crystalline InGaZnO₄ (R3m) at a substitutional B doping level of 3.1×10²¹/cm³ (Ga-site fraction 25%), crystal with Ga and Zn in separate layers, periodic array of neutral dopants, at the undoped r2SCAN lattice, site symmetry 3m, no spin-orbit coupling by r²SCAN (remark: not checked against measurements) => number of free carriers per dopant in the host's bands 0.00
Mg-doped InGaZnO₄ (R3m, 6.25% of Zn sites, 7.7×10²⁰ cm⁻³), Ga/Zn layer-ordered crystal, periodic neutral dopants, pristine r2SCAN cell, no SOC by TASK on r2SCAN geometries (remark: not checked against measurements) => number of free carriers per dopant in the host's bands 0.00
Si (Fd-3m) with C on 1.56% of the Si sites (7.7×10²⁰ cm⁻³), periodic array of neutral dopants, at the undoped r2SCAN lattice, no spin-orbit coupling by r²SCAN (remark: not checked against measurements) => number of free carriers per dopant in the host's bands 0.00
heavily Sc-doped In₂O₃ (Ia-3) with 3.12% substitution on the In sublattice (9.5×10²⁰ cm⁻³), neutral dopant in a periodic supercell, site coordinated by 6 O, undoped r2SCAN lattice parameters, site symmetry 2, without SOC by r²SCAN (remark: not checked against measurements; another form is close in energy, and other methods may prefer it) => number of free carriers per dopant in the host's bands 0.00
InAs (space group F-43m) doped with Sc to 1.1×10²¹ cm⁻³ (6.25% substitution of In), periodically repeated neutral impurity, at the pure host's r2SCAN+rVV10 lattice constants, SOC not included by HSE06 on r2SCAN geometries (remark: not checked against measurements) => number of free carriers per dopant in the host's bands 0.00, computed band gap of the undoped host 0.377 eV, computed gap between the doped cell's filled and empty bands (at the sampled k-points) 0.735 eV
heavily C-doped Si₃Ge (P-4m2) with 2.08% substitution on the Si sublattice (7.5×10²⁰ cm⁻³), ordered alloy, periodic array of neutral dopants, site beside 4 Si, at the undoped r2SCAN lattice, site symmetry -42m, no spin-orbit coupling by HSE06 on r2SCAN geometries (remark: not checked against measurements; another form is close in energy, and other methods may prefer it) => number of free carriers per dopant in the host's bands 0.00, computed gap between the doped cell's filled and empty bands (at the sampled k-points) 0.891 eV
InGaZnO4 (R3m) with Y on 6.25% of the Ga sites (7.7×10²⁰ cm⁻³), crystal with Ga and Zn in separate layers, periodic array of neutral dopants, at the undoped r2SCAN lattice, no spin-orbit coupling by LAK on r2SCAN geometries (remark: not checked against measurements) => number of free carriers per dopant in the host's bands 0.00
SnO₂ (P42/mnm) with a substitutional germanium concentration of 1.1×10²¹ cm⁻³ (4.17% of the tin positions), periodically doped with neutral impurities, r2SCAN cell parameters from before doping, excluding SOC by TASK on r2SCAN geometries (remark: not checked against measurements) => number of free carriers per dopant in the host's bands 0.00
Al-doped β-Ga₂O₃ (C2/m, 4.17% of Ga sites substituted, 1.6×10²¹ cm⁻³), uncharged dopants in a regular array, each next to 6 oxygen atoms, r2SCAN lattice as before doping, mirror-only site symmetry, SOC ignored by TASK on r2SCAN geometries (remark: not checked against measurements; another form is close in energy, and other methods may prefer it) => number of free carriers per dopant in the host's bands 0.00
β-Ga2O3 (C2/m) with Al on 2.5% of the Ga sites (9.5×10²⁰ cm⁻³), periodic array of neutral dopants, site beside 6 O, at the undoped r2SCAN lattice, site symmetry m, no spin-orbit coupling by r²SCAN (remark: not checked against measurements; another form is close in energy, and other methods may prefer it) => number of free carriers per dopant in the host's bands 0.00
SnO₂ (P42/mnm) doped on the Sn site at an atomic ratio Mo/(Mo + Sn) = 3.12% (8.6×10²⁰ cm⁻³), periodically doped with neutral impurities, r2SCAN cell parameters from before doping, excluding SOC by LAK on r2SCAN geometries (remark: not checked against measurements; one dopant per cell can't show mixed charge states) => number of free carriers per dopant in the host's bands 0.00
N-doped Si₃Ge (P-4m2, 1.5×10²¹ cm⁻³, 4.17% of Si sites substituted), ordered alloy, periodic array of neutral dopants, site beside 4 Si, at the undoped r2SCAN lattice, site symmetry m, no spin-orbit coupling by HSE06 on r2SCAN geometries (remark: not checked against measurements; another form is close in energy, and other methods may prefer it; one dopant per cell can't show mixed charge states) => number of free carriers per dopant in the host's bands 0.00
SnO₂ (P42/mnm) with a substitutional cerium concentration of 1.1×10²¹ cm⁻³ (4.17% of the tin positions), periodically doped with neutral impurities, r2SCAN cell parameters from before doping, excluding SOC by HSE06 on r2SCAN geometries (remark: not checked against measurements) => number of free carriers per dopant in the host's bands 0.00, computed band gap of the undoped host 2.828 eV, computed gap between the doped cell's filled and empty bands (at the sampled k-points) 3.083 eV
F-43m SiGe containing 7.3×10²⁰ cm⁻³ of N_Si defects (3.12% of Si sites), long-range-ordered alloy, regularly spaced neutral dopants, constrained to the pristine r2SCAN cell, no SO coupling by HSE06 on r2SCAN geometries (remark: not checked against measurements; one dopant per cell can't show mixed charge states) => number of free carriers per dopant in the host's bands 0.00
Ge-doped 4H-SiC (P6₃mc, 1.3×10²¹ cm⁻³, 2.78% of Si sites substituted), dopants: neutral and periodic, site: hexagonal, neighbors: 4 C, lattice: undoped r2SCAN, site symmetry: 3m, SOC: off by HSE06 on r2SCAN geometries (remark: not checked against measurements; another form is close in energy, and other methods may prefer it) => number of free carriers per dopant in the host's bands 0.00, computed gap between the doped cell's filled and empty bands (at the sampled k-points) 3.144 eV
Ge (Fd-3m) with C on 0.781% of the Ge sites (3.4×10²⁰ cm⁻³), periodic array of neutral dopants, at the undoped r2SCAN lattice, no spin-orbit coupling, conduction band edge taken at L by r²SCAN (remark: not checked against measurements) => number of free carriers per dopant in the host's bands 0.00
Sn-doped Si (Fd-3m, 3.9×10²⁰ cm⁻³, 0.781 at.% substitutional Sn), periodically doped with neutral impurities, r2SCAN cell parameters from before doping, excluding SOC by r²SCAN (remark: not checked against measurements) => number of free carriers per dopant in the host's bands 0.00
SnO2 (P42/mnm) with Pb on 6.25% of the Sn sites (1.7×10²¹ cm⁻³), periodic array of neutral dopants, at the undoped r2SCAN lattice, no spin-orbit coupling by TASK on r2SCAN geometries (remark: not checked against measurements) => number of free carriers per dopant in the host's bands 0.00
β-Ga2O3 (C2/m) with Ti on 8.33% of the Ga sites (3.2×10²¹ cm⁻³), periodic array of neutral dopants, site beside 6 O, at the undoped r2SCAN lattice, no spin-orbit coupling by HSE06 on r2SCAN geometries (remark: not checked against measurements; one dopant per cell can't show mixed charge states) => number of free carriers per dopant in the host's bands 0.00
Si (Fd-3m) with Pb on 3.12% of the Si sites (1.5×10²¹ cm⁻³), periodic array of neutral dopants, at the undoped r2SCAN lattice, no spin-orbit coupling by TASK on r2SCAN geometries (remark: not checked against measurements) => number of free carriers per dopant in the host's bands 0.00
InAs (space group F-43m) doped with Bi to 1.1×10²¹ cm⁻³ (6.25% substitution of As), periodically repeated neutral impurity, at the pure host's r2SCAN+rVV10 lattice constants, SOC not included by LAK on r2SCAN geometries (remark: not checked against measurements) => number of free carriers per dopant in the host's bands 0.00
Sn-doped 3C-SiC (F-43m) with 3.7% of the Si sites substituted (1.8×10²¹ cm⁻³), periodically doped with neutral impurities, r2SCAN cell parameters from before doping, excluding SOC by TASK on r2SCAN geometries (remark: not checked against measurements) => number of free carriers per dopant in the host's bands 0.00
N-doped diamond (Fd-3m) with [N] = 2.8×10²¹ cm⁻³ (1.56 at.% on C sites), periodic doping, neutral charge state, lattice vectors held at pristine r2SCAN values, 3m symmetry at the dopant, SOC off by HSE06 on r2SCAN geometries (remark: not checked against measurements; one dopant per cell can't show mixed charge states) => number of free carriers per dopant in the host's bands 0.00
SnO₂ (P42/mnm) doped on the Sn site at an atomic ratio Hf/(Hf + Sn) = 3.12% (8.6×10²⁰ cm⁻³), periodically doped with neutral impurities, r2SCAN cell parameters from before doping, excluding SOC by r²SCAN (remark: not checked against measurements) => number of free carriers per dopant in the host's bands 0.00